Q: What does transition-state theory on rev-vdW-DF2//r2SCAN+rVV10 give for (3-aminopropyl)triethoxysilane adsorbed on amorphous SiO2 with 4.1×10¹⁴ OH/cm² (1.45 nm² surface unit cell, gas-phase pressure of 10 Pa) (remark: not checked against measurements; one patch of a glass that a learned potential made; the slab has a lower form)?
A: The log10 θeq of the intact molecule at 250 °C, neglecting reactions is -2.3.